Simulation summary

crystal & system & theory & result \\
\hline
second transition state in the aqueous cleavage of the Si-N bond of Si(CH3)(OH)2-NHSiH3 (a cluster model of SiCN) by F⁻ with NH4⁺ & 3 further explicit waters, etchant at 1 mol/L, its parts already together, associative path; at this point: H transfer & B3LYP-D4/C-PCM & interatomic distance r(Si-N) for the bond to the departing group 1.896 Å; unsigned wavenumber of the imaginary mode 878 cm⁻¹ \\
the third intermediate in the aqueous cleavage of the Si-N bond of Si(NHSiH3)(NH2)2-NHSiH3 (a cluster model of silicon nitride) by two HF & 3 further explicit waters, etchant at 1 mol/L, its parts already together, associative path; at this point: adduct & B3LYP-D4/C-PCM & interatomic distance r(Si-N) for the bond to the departing group 1.819 Å \\